Simulation summary

Formula & Symmetry & Case & Functional & Remark & Result & observed \\
\hline
orthorhombic BeSiN₂ & Pna2₁ & - & HSE03 & - & theoretical E_gap 6.23 eV & - \\
WMn intermetallic & R3̄m & - & PBE & not the ground state & volumetric mass density 13.97 g/cc; average distance from each atom to its closest neighbor 2.650 Å; unit-cell edge length a 2.790 Å; lattice parameter c 12.63 Å; minimum W–neighbor distance d_min 2.650 Å & - \\
indium gallium oxide (InGaO₃) & R3̄ & - & PBEsol & doubtful & hole conductivity effective mass (directional harmonic mean) 1.780 m0 & - \\
LiOH & P4/nmm & -1.6% uniaxial deformation along [110] & GW (G0W0 from PBE) & - & theoretical E_g^dir 7.473 eV & - \\
bct Sn & I4/mmm & - & LDA & - & elastic stiffness c13 56.18 GPa; elastic stiffness c33 81.07 GPa; elastic stiffness c44 13.83 GPa; isotropic Poisson ratio (VRH) 0.394; aggregate compressional wave velocity V_P 3.174 km s⁻¹; isotropic aggregate V_S 1.329 km s⁻¹ & Sn (I41/amd): longitudinal speed of sound = 3.3 km/s (isotropic), transverse speed of sound = 1.67 km/s (293 K, isotropic solid); Sn (beta (white tin), I41/amd): Poisson's ratio = 0.33 \\
Mg2ZnCl6 & C2/m & - & PBE+D3(BJ) & - & formation energy from the elements -1.72 eV/atom & - \\
Ti₃Pd₃GeSi₂ & P6̄2m & - & LDA & - & V/N 14.4 Å3/atom & - \\
sodium lithium telluride (Na₅LiTe₆) & P6̄2m & - & LDA & - & V/N 29.2 Å3/atom & - \\
AgInSb2 & C2/m & - & AM05 & - & formation energy from the elements 0.14 eV/atom & - \\
Al₄AsP₃ & P4̄3m & - & HSE06@PBE & - & theoretical E_gap 2.00 eV & - \\
scandium aluminum nitride (ScAlN₂) & P4̄m2 & - & r²SCAN & - & theoretical E_g^dir 3.366 eV & - \\
EuCoNiBi₂ intermetallic & P4/nmm & - & PBE+U & - & formation energy from the elements -0.17 eV/atom & - \\
PbSi3C2Ge2 & P3m1 & - & rev-vdW-DF2 & - & formation energy from the elements 0.20 eV/atom & - \\
LiCoF4 & P21/c & -1% uniaxial strain along [100] & r²SCAN & not the ground state; without LO-TO splitting & top zone-centre optical mode 597 1/cm & - \\
barium lead titanium oxide (BaPbTi₂O₆) & Amm2 & (001) biaxial strain, ε = +1.5% & HSE03 & - & theoretical E_g^dir 3.501 eV & - \\
Ta3NbWMo3 & Cmm2 & - & r²SCAN+rVV10 & doubtful: it includes the strain energy of another functional's geometry & formation energy from the elements -0.08 eV/atom & - \\